Computed values

| Compound | Case | Theory | Oxygen–zirconium bond distance in the defect center [Å] |
|---|---|---|---|
| cubic Y2O3 | Y-site Zr neighboring an O self-interstitial (Zr_Y–O_i), C1-symmetric defect with net charge -2 | HSE06 at r2SCAN's lattice | 2.057 |